We ran r²SCAN+rVV10 on the etch step (*O)2SiF2 + HF(g) + HF(g) → (*O)SiF3 + *OH + HF(g) (HF breaking the Si-O back bond, with a second HF as the proton's relay; once the site has reacted with 1 HF) on amorphous SiO2 with 4.1 OH per nm² (at a site where one Si atom starts bonded to F at 1.57, F at 1.57, O at 1.61, O at 1.61 Å, 1.45 nm² cell) (remark: one patch of a glass that a learned potential made; one site of one small amorphous model; the surface is metastable, as it has a lower form) and found that its lower bound for the TS imaginary mode (magnitude) is 732 1/cm. When the reaction CH3O3S* + H2O → MeSO3H + OH* at a full inhibitor layer of methanesulfonic acid (bound by MeSO3H + OH* → CH3SO3* + H2O; 4.2 per nm²) on non-crystalline HfO2 with 6.7 surface OH groups per square nanometer (1.19 nm² cell) is calculated with r²SCAN+rVV10 (remark: one patch of a glass that a learned potential made), the minimum possible magnitude of the transition state's imaginary frequency is 503 1/cm and the ZPE correction to the transition-state energy, relative to the separated reactants is 0.07 eV. We ran r²SCAN+rVV10 on the reaction Si3H8(g) + H* → SiH3* + Si2H6(g) (exchange with a surface group; the molecule's Si atom gives one of its own H atoms to the leaving group, and takes the surface's) at a surface Si atom on H-covered Si(001)-2×1, strained by +1.5% in its plane (2.44 nm² cell) (remark: the saddle covers only part of the step) and found that its lower bound on the imaginary mode frequency at the first-order saddle point is 60 1/cm. We ran r²SCAN+rVV10 on the etch step (*Ge)(*GeH)(*Si)SiH + HF(g) + H2O(g) → (*Ge)(*GeH)(*Si)SiF + H2(g) + H2O(g) (HF replacing H, with H2O as the proton's relay) on Si0.5Ge0.5(100)-(2×1), with one H on each dimer atom (at a site where one Si atom starts bonded to H at 1.49, Si at 2.36, Ge at 2.40, Ge at 2.45 Å, 1.22 nm² cell) (remark: one random arrangement of the alloy) and found that its lower bound for the TS imaginary mode (magnitude) is 268 1/cm. We ran r²SCAN+rVV10 on the ligand transfer F* + Sn(acac)2 → acac* + SnF(acac), which hands acac to a top La atom (originally bonded to 9 F) on LaF3(0001) (1.33 nm² cell) (remark: the saddle covers only a later part of the step) and found that its lower bound for the TS imaginary mode (magnitude) is 49 1/cm. When the etch step (*N)3Si(NH2) + HF(g) → (*N)2SiF(NH2) + *NH (HF breaking the Si-N back bond, with a neighbouring group of the surface as the proton's relay) on amorphous Si3N4 substrate covered with NH2 at 4.3 per nm² and NH at 4.3 per nm² (at the Si that starts bonded to N at 1.72, N at 1.75, N at 1.77 and N at 1.77 Å, whose 1.77 Å bond breaks, 1.16 nm² cell) is calculated with r²SCAN+rVV10 (remark: one patch of a glass that a learned potential made; one site of one small amorphous model; the saddle covers only a later part of the step; the surface is metastable, as it has a lower form), the lower-bound value of the transition structure's imaginary frequency is 1481 1/cm. We ran r²SCAN+rVV10 on the reaction CoCp2 → Co(C5H5)* + C5H5* (CoCp2 = bis(cyclopentadienyl)cobalt) on bare copper(111) (0.88 nm² cell) (remark: an unconfirmed saddle) and found that its minimum possible magnitude of the transition state's imaginary frequency is 31 1/cm. We ran r²SCAN+rVV10 on the reaction SiH4(g) + H* → SiH3* + H2(g) (exchange with a surface group; the molecule's Si atom gives one of its own H atoms to the leaving group, and takes the surface's) at a surface Ge atom on Ge(001)-2x1:H (2.56 nm² cell) and found that its lower bound on the imaginary mode frequency at the first-order saddle point is 1055 1/cm. We ran r²SCAN+rVV10 on the reaction F* + SiMe3(NMe2) → NMe2* + SiMe3F (SiMe3(NMe2) = (dimethylamino)trimethylsilane) on (111) face of TiN with a complete fluorine adlayer in the bulk-continuation nitrogen sites (0.93 nm² cell) (remark: a structure isn't fully relaxed) and found that its minimum possible magnitude of the transition state's imaginary frequency is 125 1/cm and its ZPE correction to the transition-state energy, relative to the separated reactants is 0.12 eV. We ran r²SCAN+rVV10 on the reaction O-H* + Hf(MeCp)2Me2 → O-Hf(MeCp)Me2* + MeCpH (Hf(MeCp)2Me2 = dimethylbis(methylcyclopentadienyl)hafnium) on amorphous TiO2 with 4.1 OH per nm² (1.46 nm² cell) (remark: one patch of a glass that a learned potential made) and found that its minimum possible magnitude of the transition state's imaginary frequency is 1045 1/cm. We ran r²SCAN+rVV10 on the reaction C4H9S* + H2O → BuSH + OH* at a full inhibitor layer of butanethiol (bound by BuSH + OH* → C4H9S* + H2O; 5.6 per nm²) on native copper oxide modeled as Cu2O(100) with 5.6 bridging OH nm⁻² (1.43 nm² cell) and found that its minimum possible magnitude of the transition state's imaginary frequency is 646 1/cm and its ZPE correction to the transition-state energy, relative to the separated reactants is -0.06 eV. When the etch step *OH + *OH → *O + H2O(g) (H2O forming from OH and a neighbouring OH; once the site has reacted with 2 HBr) on unpassivated MgO(100) surface (1.41 nm² cell) is calculated with r²SCAN+rVV10 (remark: the saddle covers only a later part of the step; so low a frequency is only rough), the lower-bound value of the transition structure's imaginary frequency is 87 1/cm.